{"compound": "rhombohedral Ba6PtCu(2-1-16) surface", "space_group": "R-3", "method": "r²SCAN", "surface energy [J/m2]": 0.4}